Sr₃AgPd₂Zn₃Ga₃ (#8) by DFT (r2SCAN) (remark: doubtful) -> energy of mixing from SrPdZnGa and SrAgZnGa in the R3m structure 7.231 meV/atom